Al2ZnGeN4 in No. 121
functional: derived from AMSET without the carriers' screening of phonons (r2SCAN's bands fitted to HSE06's, with spin-orbit coupling), and from the phonons' Boltzmann equation (r2SCAN+rVV10)
figure of merit zT at 600 K and optimal electron doping, with κl scaled from its 300 K value: 0.0058

Ga2SiTe in No. 115, temperature: 300
functional: derived from AMSET without the carriers' screening of phonons (r2SCAN's bands fitted to HSE06's, with spin-orbit coupling), and from the phonons' Boltzmann equation (r2SCAN)
figure of merit zT at 600 K and optimal electron doping, with κl scaled from its 300 K value: 0.134